r²SCAN ΔSCF predicts that a selenium-on-silicon substitution in zinc-blende Si0.5Ge0.5 (an ordered alloy, charge +2, atom: Se with 4 Ge at 2.58 to 2.59 Å, part of the defect) (remark: such values missed their lab check, which had only other elements; one k-point can split like atoms by about 0.3 eV) has an initial-state part of the Se 3d shift (relative to Se on Si's site at charge 0) of 1.22 eV.